Calculated properties

With HSE06 with spin-orbit coupling where it matters, averaged at 300 K, over all directions, we obtain for tetragonal Ag2ZnGeTe4 (space group I-4) a ⟨mh*⟩ (HSE06) of 0.33 m0.

With DFT-r2SCAN, we obtain for Ti2Ni3Si (space group P63/mmc) a V/N of 12.4 A^3/atom.